Computed values

## Zn<sub>4</sub>La (space group Cmcm), (110) surface plane, film 5.3 angstroms in thickness
HSE results
calculated E<sub>g</sub>: 0.00 eV

## Ni<sub>5</sub>Pt<sub>2</sub>Mn<sub>3</sub> (space group Pmmm), (110) surface plane, film 6.3 angstroms in thickness
GGA-PBEsol results
net magnetization: 1.41 μB/atom

## ZrAg<sub>2</sub>Cl<sub>6</sub> (space group R-3), (0001) surface plane, film 17.5 angstroms in thickness
GGA-PBEsol results
surface energy σ: 0.02 J/m2

## Al<sub>2</sub>BaSi<sub>2</sub> (space group I4/mmm), neutral vacancy on the aluminum sublattice (V<sub>Al</sub>), periodic cell with 25 atoms
GGA-PBEsol results
average outward displacement of the defect's nearest neighbors: 0.046 Å
largest atomic shift in the host crystal: 0.084 Å

## AlTi<sub>8</sub>C<sub>4</sub> (space group C2/m), neutral aluminum-on-carbon antisite defect (Al<sub>C</sub>), periodic cell with 26 atoms
r²SCAN results
average outward displacement of the defect's nearest neighbors: 0.282 Å
largest atomic shift in the host crystal: 0.687 Å

## ordered Cs<sub>1.5</sub>K<sub>0.5</sub>AgAs (space group Pm)
HSE results
incompressibility: 17 GPa

## Sr2Cu2HfSe5 (space group C2/m), (010) surface, 6.0 Å film
rev-vdW-DF2 results
work function: 4.30 eV

## InNi<sub>2</sub>Lu<sub>2</sub> (space group P4/mbm)
HSE results
calculated E<sub>g</sub>: 0.00 eV